Simulation summary

compound, case, theory, remark, result
freestanding (-111)-oriented monoclinic ZrO₂ (P21/c) thin film with a thickness of 5 cation layers, H₂O coverage of 5 per 44 Å² on each side, PBEsol on r²SCAN+rVV10 geometries, the same calculation in r2SCAN+rVV10 missed its lab check, "surface energy per unit area (mean of both faces, relative to the crystal and free H2O at 0 K) -0.82 J/m²; ΔE_ads per H₂O vs. the bare slab (exothermic if negative) -1.055 eV"
"c-HfO₂ (100) slab in vacuum (Fm-3m, 6 cation layers)", "pristine surface, fixed symmetry", PBEsol on r²SCAN+rVV10 geometries, not checked against measurements; keeps its phase only while its symmetry is held, surface energy per unit area (mean of both faces) 2.51 J/m²; E_rel (reference: bulk monoclinic P21/c) 866.8 meV per cation; magnitude of the vacuum potential step across the slab 0.00 eV
free-standing (001) slab of antipolar orthorhombic (Pbca) Hf₀.₅Zr₀.₅O₂ with 6 cation layers, "layered order with alternate Hf and Zr planes, 10.0 × 5.2 × 5.1 Å reference cell for indices, +1.5% biaxial lattice strain, no surface passivation", r²SCAN on r²SCAN+rVV10 geometries, not checked against measurements, "surface energy per unit area (mean of both faces, relative to the equally strained crystal) 1.82 J/m²; excess energy over the strain-free bulk monoclinic polymorph (P21/c) 569.4 meV per cation; energy of the equally strained parent crystal relative to the unstrained bulk monoclinic (P21/c) phase 58.2 meV per cation; magnitude of the vacuum potential step across the slab 0.01 eV"
"free-standing α-Al₂O₃(11-20) slab (corundum, R-3c) with 6 cation layers", "indexed with a = 4.8 Å, b = 4.8 Å, c = 13.0 Å, coverage of 4 H₂O per 36 Å² on each surface", r²SCAN+rVV10, this method missed its lab check, "surface energy per unit area (mean of both faces, relative to the crystal and free H2O at 0 K) -0.49 J/m²; ΔE_ads per H₂O vs. the bare slab (exothermic if negative) -1.677 eV"
suspended 6-cation-layer-thick TiO₂ membrane cut parallel to the (001) plane of anatase (I41/amd), "2×2 lateral supercell (A = 57 Å²), top and bottom surfaces each carrying 1 H₂O", r²SCAN on r²SCAN+rVV10 geometries, the same calculation in r2SCAN+rVV10 missed its lab check, "surface energy per unit area (mean of both faces, relative to the crystal and free H2O at 0 K) 0.80 J/m²; ΔE_ads per H₂O vs. the bare slab (exothermic if negative) -1.341 eV"